Computed values

Ca3Ir4Si4(211) surface (I-43m), Ca (out of CaIrSi) termination above Si | r²SCAN | vacuum work function: 2.95 eV
Y3Cu4Si4(100) surface (Immm), Y3Cu4Si4 termination above Y3Cu4Si4 | r²SCAN | vacuum work function: 4.06 eV
MnFe4Si3(100) surface (Amm2), 2 Fe termination above Fe3Si3 | r²SCAN | vacuum work function: 4.01 eV
Ti6In2N(001) surface (P4/mmm), TiIn termination above Ti2N | r²SCAN | vacuum work function: 4.19 eV
Mn2FeSi(100) surface (F-43m), MnSi termination above MnFe | r²SCAN | vacuum work function: 3.80 eV
Zr3Ni2PdAl3(10-10) surface (P-62m), a half layer of ZrPdAl termination above Al | r²SCAN | vacuum work function: 4.19 eV
Hf2Ta2Al3(10-10) surface (P6/mmm), Hf termination above 2 Al | r²SCAN | vacuum work function: 3.62 eV
Zr2Ni7 (C2/m), (110) surface, ending in Zr over Ni and Ni | r²SCAN | vacuum work function: 3.05 eV
Mg2Pd3Sn(11-20) surface (P-3m1), Mg2Pd3Sn termination above Mg2Pd3Sn | r²SCAN | vacuum work function: 4.33 eV
Gd2Cu2Cd(110) surface (P4/mbm), a half layer of Cd termination above Gd | r²SCAN | vacuum work function: 3.62 eV
EuNi5As3(010) surface (Cmcm), 2 Ni termination above Eu | r²SCAN | vacuum work function: 3.94 eV
ZnMn2S4(110) surface (Fd-3m), S termination above Mn | r²SCAN | vacuum work function: 5.51 eV
YbCuW2O8(001) surface (P2/c), a half layer of YbCu termination above O | r²SCAN | vacuum work function: 3.27 eV
LaNi2P2 (I4/mmm), (103) surface, ending in Ni over P | r²SCAN | vacuum work function: 3.39 eV
La6Bi2Sb3Se(100) surface (C2/m), La2BiSb termination above La2SbSe | r2SCAN+rVV10 | vacuum work function: 3.53 eV
Ta5N6(10-12) surface (P6_3/mcm), N termination above Ta, N and Ta | r²SCAN | vacuum work function: 3.36 eV
LuCu2O4 (C2/c), (11-1) surface, ending in O over LuO | r²SCAN | vacuum work function: 4.88 eV
CaIrZn3(001) surface (P4/nmm), Zn termination above Ir | r²SCAN | vacuum work function: 3.94 eV
Sr6Ge5N2(001) surface (Pmmn), 2 Sr termination above 2 Ge | r²SCAN | vacuum work function: 3.05 eV
TiAsTe (Immm), (011) surface, ending in Te over As | r²SCAN | vacuum work function: 4.98 eV
Ba4AgZn3(100) surface (Pmm2), Ba2AgZn termination above Ba2Zn2 | r²SCAN | vacuum work function: 2.60 eV
γ-MnP4(110) surface, a half layer of P termination above P and P | r²SCAN | vacuum work function: 5.19 eV
Fe2MnAl(112) surface (I4mm), Fe2MnAl termination above Fe2MnAl | r²SCAN | vacuum work function: 4.65 eV
Co4Ir5(010) surface (Immm), Ir (out of Co2Ir) termination above 2 Co (out of Co2Ir), 3 Ir, Co2Ir, Co2Ir and 3 Ir | r²SCAN | vacuum work function: 4.74 eV